{"compound": "hexagonal cesium molybdenum bromide (Cs3Mo2Br9)", "space_group": "No. 194", "method": "r²SCAN+U+rVV10", "energy of formation [eV per atom]": -1.47}
{"compound": "orthorhombic rubidium indium bromide (RbInBr4)", "space_group": "No. 52", "method": "a calculation of effective masses (r²SCAN on HSE06's structure, without spin-orbit coupling)", "distance from the electrons' edge to the other spin's [eV]": 0.00, "electrons' distance to the next band at their edge [eV]": 0.39, "holes' least distance to the next band, among the states near their edge [eV]": 0.00, "hole mass in the lightest direction [mₑ]": 2.70, "hole mass in the heaviest direction [mₑ]": 12.02, "distance from the holes' edge to the other spin's [eV]": 0.00}
{"compound": "Cu2Ga2TeSe3", "space_group": "C2", "method": "Boltzmann equation in r²SCAN", "share of the lattice thermal conductivity that is tunnelling between modes at 300 K by the Boltzmann equation in r2SCAN [%]": 1.49, "ratio of the best direction's lattice thermal conductivity to the worst's at 300 K by the Boltzmann equation in r2SCAN": 1.18, "lattice thermal conductivity in its worst direction at 300 K by the Boltzmann equation in r2SCAN [W/(m K)]": 6.51, "mean width of the phonons, as a share of their frequency, at 300 K by the Boltzmann equation in r2SCAN [%]": 1.69, "mean lattice thermal conductivity at 300 K by the Boltzmann equation in r2SCAN [W/(m K)]": 7.07}
{"compound": "orthorhombic intermetallic Pr3Mg2Ga9", "space_group": "No. 71", "method": "r²SCAN, with independent particles", "film's extinction coefficient k at 248 nm": 2.83, "film's refractive index n at 248 nm": 1.13}
{"compound": "tetragonal hafnium copper silicide (Hf2CuSi2)", "space_group": "No. 127", "system": "(100) face", "method": "r2SCAN", "work function [eV]": 4.09}
{"compound": "tetragonal copper nitride (CuN3)", "space_group": "No. 141", "system": "(110) face", "method": "r²SCAN+rVV10", "surface energy [J/m²]": 0.21}
{"compound": "LaYO2(O2)", "space_group": "Cm", "method": "r2SCAN", "energy of formation [eV per atom]": -3.17}
{"compound": "tetragonal intermetallic MnSn2", "space_group": "No. 140", "method": "r2SCAN", "energy of formation [eV per atom]": 0.01, "experiment": "formation enthalpy = -27.4 kJ/mol (tetragonal, 298 K)"}
{"compound": "MAB phase Mn2AlB2", "space_group": "No. 65", "method": "r2SCAN", "width of the hyperbolic range of photon energy [eV]": 0.00, "chroma C*": 3, "lightness L*": 72.5, "redness a*": 3, "yellowness b*": 1, "least plasma energy over polarisations [eV]": 3.52}
{"compound": "triclinic ZnNi3B4O10", "space_group": "No. 1", "method": "r²SCAN+U", "lowest optical vibration at Γ [cm⁻¹]": 70}
{"compound": "ferropseudobrookite (FeTi2O5)", "method": "r²SCAN+U", "largest atomic moment [μB]": 3.40, "magnetisation [T]": 0.00, "lead of parallel spins over the best other order [meV per magnetic atom]": -13}
{"compound": "rhombohedral intermetallic Ni6Rh7", "space_group": "No. 166", "method": "r²SCAN+DMFT at 600 K with a fixed double counting, paramagnetic, with an assumed rate for phonons", "remark": "with mostly assumed scattering", "resistivity at 600 K by DMFT [μΩ cm]": 39}
{"compound": "monoclinic KYP4O12", "space_group": "No. 15", "method": "r²SCAN+rVV10", "energy of formation [eV per atom]": -2.71}
{"compound": "tetragonal cesium thallium mercury selenide (CsTlHg2Se4)", "space_group": "No. 121", "system": "no spin", "method": "HSE06", "calculated band gap [eV]": 0.00}
{"compound": "trigonal intermetallic PtBi2", "space_group": "No. 157", "method": "r2SCAN", "ratio of the second-greatest to the greatest of the three principal plasma energies": 0.76, "share of sunlight that a flat surface absorbs [%]": 36, "transmittance of daylight through a film 10 nm thick [%]": 14, "plasmonic quality −ε1/ε2 at 633 nm": 0.15, "reflectance at 633 nm [%]": 64, "contrast of the reflectance between polarisations at 633 nm [points]": 0}
{"compound": "tetragonal intermetallic YPd2In4", "space_group": "No. 123", "method": "r2SCAN", "shear modulus [GPa]": 41, "Young's modulus [GPa]": 107}
{"compound": "monoclinic strontium bismuth oxide (Sr4BiO7)", "space_group": "No. 4", "method": "r2SCAN", "density [g/cm³]": 5.75, "energy above competing phases [meV/atom]": 49, "cohesive energy [eV/atom]": 4.77}
{"compound": "MnPtZn2", "space_group": "Pmmn", "method": "r²SCAN, with independent particles", "film's extinction coefficient k at 193 nm": 1.93, "film's refractive index n at 193 nm": 1.36, "thickness for an optical density of 3 at 193 nm [nm]": 57}
{"compound": "tetragonal intermetallic ScAg2", "space_group": "No. 139", "system": "(110) face", "method": "PET-MAD", "adsorption energy of whole H2O by a learned potential, which relaxed the structures [eV]": -1.10}
{"compound": "orthorhombic barium gadolinium sulfide (BaGd2S4)", "space_group": "No. 62", "method": "Boltzmann equation in the hybrid HSE06", "share of the lattice thermal conductivity that is tunnelling between modes at 300 K by the Boltzmann equation in HSE06 [%]": 6.64, "mean width of the phonons, as a share of their frequency, at 300 K by the Boltzmann equation in HSE06 [%]": 2.08}
{"compound": "Sc11Ge10", "space_group": "I4/mmm", "method": "r2SCAN", "width of the hyperbolic range of photon energy [eV]": 0.00, "chroma C*": 1, "lightness L*": 76, "redness a*": -1, "yellowness b*": 1, "least plasma energy over polarisations [eV]": 0.84}
{"compound": "Ti8N2H", "space_group": "C2/m", "method": "r²SCAN with the coupling to phonons", "Sommerfeld coefficient γ in r2SCAN [mJ/(mol K²)]": 23.49}
{"compound": "TiSe3", "space_group": "P21/m", "method": "vdW-DF-cx", "density [g/cm³]": 5.72, "energy above competing phases [meV/atom]": 1, "states at Fermi level [per eV per atom]": 0.30}
{"compound": "Sm3NiSi2", "space_group": "Pnma", "system": "(102) surface", "method": "r2SCAN", "surface energy [J/m²]": 1.17}